Calculated properties

- interstitially C-doped 31° (-5 -3 4)/(-3 2 1) asymmetric GB in theta-phase CuAl2, number 2 of 95 candidate sites, most stable first, ranked by a machine-learned force field, solute areal density 0.91 nm⁻²: r2SCAN (remark: not checked against measurements) E(segregated) − E(most stable site in bulk CuAl2) -0.54 eV